At the r²SCAN level, Si substituting for C close to the interface between SiO2 and 4H-SiC(1-100) (5.6 Å into the 4H-SiC from interface 2, at a site bonded to 4 Si) (remark: one site in one model; the same calculation in HSE06 missed its lab check) shows an effective U for charge state +1 of 0.37 eV.
At the HSE level, a gallium vacancy near the interface of Al2SiO5 with the (0001) surface of GaN (6.1 Å into the GaN from interface 1, the Ga face, (0001), of GaN against Al2SiO5, at a site bonded to 4 N) (remark: one site in one model; the defect moves or rebonds away from this site; not converged with the cell's size; an unsure charge correction; this method missed its lab check) shows an effective U for charge state +3 of 0.65 eV.
At the r²SCAN level, near-interfacial O_i defect in an a-ZrO2/a-Al2O3 stack (0.2 Å into the amorphous Al2O3 from interface 2, bonded to 1 Al + 1 O + 2 Zr at charge 0, bonded to 2 Al + 1 Zr at charge -2) (remark: one site in one model; the defect moves or rebonds away from this site; not converged with the cell's size; its depth differs with its charge; the same calculation in HSE06 missed its lab check) shows an effective U for charge state -1 of -0.38 eV.
According to HSE, a substitutional nitrogen impurity (N_O) in amorphous In-Ga-Zn-O of composition In:Ga:Zn = 2:3:1 (mean over sites) (remark: a learned potential made the glass; not checked against measurements, and a related check on crystals missed; a single hole may be bound too weakly) has an effective correlation energy U of -0.35 eV.
According to r²SCAN, an O vacancy in the interfacial region between Al2O3 and the As-terminated In0.5Ga0.5As(001) substrate (1.8 Å into the amorphous Al2O3 from interface 1, the upper As-terminated (001) face of In0.5Ga0.5As against Al2O3, at a site bonded to 4 Al) (remark: one site in one model; the same calculation in HSE06 missed its lab check) has an effective U for charge state -1 of -0.20 eV.
At the TASK level, Zn_Hf point defect close to the interface of amorphous HfO2 on amorphous In3GaZn2O8 (2.5 Å into the amorphous HfO2 from interface 2, at a site bonded to 7 O) (remark: one site in one model; includes a wider rearrangement of the stack; involves a charge at which the stack's own anions bond to each other; the same calculation in HSE06 missed its lab check) shows an effective U for charge state -1 of -0.62 eV.
At the HISS level, H interstitial near the Al2O3–Ge(001) interface (6.8 Å into the Ge from interface 2, the lower (001) face of Ge against Al2O3, bonded to 2 Ge at charge +1, bonded to 1 Ge at charge -1) (remark: one site in one model; not converged with the cell's size; the same calculation in HSE06 missed its lab check) shows an effective U for charge state 0 of -0.08 eV.
At the r²SCAN level, In on Hf's site near the interface of amorphous HfO2 on amorphous InGaZn4O7 (0.6 Å into the amorphous HfO2 from interface 2, at a site bonded to 7 O) (remark: one site in one model; involves a charge at which the stack's own anions bond to each other; not converged with the cell's size; the same calculation in HSE06 missed its lab check) shows an effective U for charge state 0 of -0.56 eV.